FeSi-type RuSi (P213), +2.4% uniaxial strain along [110] by PET-OMAD-S (machine-learned potential) -> mean atomic volume 13 Å³/atom
ZrRuFePb (F-43m) by vdW-DF-C09 -> mean atomic volume 16 Å³/atom
AgCu2Bi4 (R-3m), at 1.5 GPa by r²SCAN -> mean atomic volume 24 Å³/atom
AlPZr3 (Cmcm) by SOGGA11 -> mean atomic volume 21 Å³/atom